DFT results

Formula	Space group	Case	Theory	Remark	Result
B3 AlP	-	fluorine interstitial (F_{i})	DFT-HSE06	a lower state may be missing; this method missed its lab check	max. stable charge state q 1 e; q_min (lowest stable charge state) -1 e
aqueous conversion of [NiCl3(OH)(H2O)]²⁻ (distorted trigonal bipyramidal, triplet) to [NiCl3(OH)(H2O)2]²⁻ (octahedral, triplet)	-	balanced by liquid water	PBE0-D3(BJ)/SMD//B3LYP-D4 with no outer waters	not checked against measurements; a species may have a lower form	standard Gibbs free energy change at 25 °C 21.7 kJ mol⁻¹
clean RuAl(110)	-	surface Ru atom (bonded to 6 Al and 4 Ru, and to Cl and Al of the adsorbate; 0.1 Å above the adsorbate-free surface's top heavy atom) beside reacted AlCl3 (split into AlCl2 (on Ru) and Cl (on Al and Ru)), coverage 1.00 per nm²	PBEsol ΔSCF on r²SCAN+rVV10 geometries	its lab check passed, but had no case like this; other products may be lower	Ru 3d5/2 binding energy shift relative to the substrate peak 0.12 eV
Pd2Si	P-62m	freestanding (10-10) thin film (t = 1.12 nm), 14 atomic layers, both faces Pd-terminated and cut 0.34 Å above the next Si layer, 300 K, current along [0001]	RPBE on rescaled r²SCAN geometries	not checked against measurements	width-normalized ballistic conductance at ΔEF = -0.2 eV 5.65 G₀/nm; width-normalized ballistic conductance at ΔEF = -0.1 eV 4.63 G₀/nm; width-normalized ballistic conductance at ΔEF = +0.1 eV 5.90 G₀/nm; width-normalized ballistic conductance at ΔEF = +0.2 eV 5.64 G₀/nm
Si(111) with one H on every top Si atom after H→I exchange of 0.9 per nm²	-	removal of one surface atom as SiI(g), 1.15 nm² cell	RPBE//r²SCAN+rVV10	not checked against measurements; an upper bound	E_removal (easiest site found, any ligands from the surface) 5.17 eV
aqueous cleavage of the Ge-Ge bond of GeH2(GeH3)-GeH3 (a cluster model of germanium) by HO2⁻ (keeping its O-O bond)	-	3 further explicit waters, etchant at 1 mol/L, direct path with no adduct	PBE0-D3(BJ)/SMD//B3LYP-D4	this method missed its lab check; the change with temperature is unreliable; ωB97M-V's barriers for Ge and SiGe are far above those from measured etch rates	log10 k (Eyring, per bond, k in s⁻¹, 80 °C, 1 M etchant) -4.2
the gas-phase dissociative ionization e⁻ + Hf(OH)3 → Hf(OH)2 + OH⁺ + 2 e⁻	-	-	CCSD(T)//ωB97X-D3(BJ)	not checked against measurements	thermodynamic threshold energy at 0 K 18.27 eV
adlayer of CuCp on Cu(111)	-	0.9 nm² cell	rev-vdW-DF2	not checked against measurements	average formation energy per adsorbate at a coverage of 1.1 nm⁻², relative to bulk Cu and gas-phase CH4 and H2 5.83 eV; average formation energy per adsorbate at a coverage of 3.3 nm⁻², relative to bulk Cu and gas-phase CH4 and H2 5.71 eV; average formation energy per adsorbate at a coverage of 4.4 nm⁻², relative to bulk Cu and gas-phase CH4 and H2 5.91 eV
substitutional Cu on the Al site at the Σ3 (112)[1-10] symmetric tilt grain boundary of CsCl-type RhAl	-	substituting on the most open Al site, one solute atom per 0.87 nm²	DFT-r2SCAN	not checked against measurements	energy change on moving the solute from a substitutional site in bulk RhAl to the segregation site 0.48 eV
hydroxylated α-Al2O3(0001), with 15.3 bridging OH per nm²	-	C atom (bonded to 2 H, C and In; one of 3 alike) of intact adsorbed InEt3, coverage 0.73 per nm²	HSE06 ΔSCF on r²SCAN+rVV10 geometries	its lab check passed, but had no case like this	C 1s binding energy (referenced to the vacuum level of the adsorbate-free surface, calibrated to one measured line) 287.94 eV
aqueous-phase water attack that cleaves the Si-O bond of a low-k carbon-doped oxide model (the Si(CH3)2(OH)-OSiH3 cluster)	-	3 further explicit waters, in pure water, associative path	r²SCAN-D4/SMD//B3LYP-D4	this method missed its lab check	Δ‡G at 25 °C (greatest increase from the reactants or any preceding local minimum) 114.7 kJ mol⁻¹; base-10 logarithm of the per-bond Eyring rate (s⁻¹) in neat water at 25 °C -7.3
layer-ordered aluminum-substituted HfO2 in the polar oIII phase (Pca2_1, 12.5 cat.% dopant filling consecutive cation planes in turn normal to a, compensated by V_O on 3.12% of the O sublattice)	-	stress-free, Hf28Al4O62 cell, single domain, axis 1 the long one and 3 along the polarization as counted from fluorite	DFT-r2SCAN	not checked against measurements; the polar phase is strongly distorted	d33,f of a substrate-clamped film along the c axis -5.75 pm/V